Computed values

1. rhombohedral antimony (R-3m), (02-21) face: rev-vdW-DF2 surface energy 0.41 J/m2